Calculated properties

crystal	symmetry	functional	formation energy per atom [eV atom⁻¹]
intermetallic Ca2ZnSn2	C2/m, #12	DFT (r2SCAN)	-0.62
intermetallic V3WMo	C2/m, #12	DFT (r2SCAN)	-0.09
lanthanum nickel antimonide LaNiSb2	P4/nmm, #129	DFT (r2SCAN)	-0.85
potassium lithium zinc sulfide KLiZnS2	I-4m2, #119	DFT (r2SCAN)	-1.32
lanthanum zinc arsenide LaZnAs2	P4/nmm, #129	DFT (r2SCAN)	-0.91
Cs2RbSiF7	Cmmm, #65	DFT (r2SCAN)	-3.33
Mg30MnAlO32	P4/mmm	r2SCAN+U	-2.97
intermetallic CrNi15Sn4	P4/mmm, #123	DFT (r2SCAN)	-0.09
MgAg8Ga2	C2/m	DFT (r2SCAN)	-0.04
Y4NiTe3	Cmmm	r2SCAN+rVV10	-1.25
intermetallic YZn2Sn2	Cmcm, #63	DFT (r2SCAN)	-0.37
Mn3Rh3Pt2	Cmmm	DFT (r2SCAN)	-0.45
iron vanadium sulfide FeV4S8	P63/mmc, #194	DFT (r2SCAN)	-1.02
intermetallic Zr2Cu4GaAl	P-3m1, #164	DFT (r2SCAN)	-0.38
Cs2KLuCl6	Fm-3m	r2SCAN+rVV10	-2.52
francium platinum oxide Fr2Pt3O8	C2/m, #12	DFT (r2SCAN)	-0.85
cesium potassium chloride CsK4Cl5	Immm, #71	r2SCAN+rVV10	-2.27
MnSn3Br8	R-3m	r2SCAN+U+rVV10	-0.89
Tb7CoI12	R-3	r2SCAN+rVV10	-1.42
CuMg5Cl12	C2/m	r2SCAN+U+rVV10	-1.91
La2MgIr3Ge4	P-4m2	DFT (r2SCAN)	-0.78
Mn3TiO8	P63mc	r2SCAN+U	-2.15
Mg2Zr3NiIr2Al	Amm2, #38	DFT (r2SCAN)	-0.64
Rb2NaNpSe4	P2/m	r2SCAN+rVV10	-1.40
BaSrCa2Pd	P4/mmm	DFT (r2SCAN)	-0.28
MgV6Ge6	P6/mmm	DFT (r2SCAN)	-0.28
intermetallic Mg4CuAu	I422, #97	DFT (r2SCAN)	-0.29
strontium zinc silicide Sr4Zn3Si	Pmm2, #25	DFT (r2SCAN)	-0.28
intermetallic DyAg2In	Fm-3m, #225	DFT (r2SCAN)	-0.42
intermetallic NaRhBi	P4/nmm, #129	DFT (r2SCAN)	-0.29
Ca4LaTe5	I4/mmm	r2SCAN+rVV10	-1.89
intermetallic Gd3Mg3CuAl2	P-62m, #189	DFT (r2SCAN)	-0.28